Computed values

- Ru2MnAl (Fm-3m): DFT-r2SCAN density 8.97 g cm⁻³, decomposition energy (negative if stable) -40 meV/atom, cohesive energy 5.34 eV atom⁻¹, DOS at the Fermi level 0.41 per eV per atom
- triclinic Sr2Y2O5 (P-1): DFT-r2SCAN theoretical lowest direct bandgap 4.36 eV